[r²SCAN] InIrCa₂O₆ (C2/m, No. 12): mean distance from the In site to its 6 nearest neighbours = 2.147 Å
[r²SCAN] Cu₂InYTe₄ (P2/m, No. 10): mean distance from the In site to its 6 nearest neighbours = 3.016 Å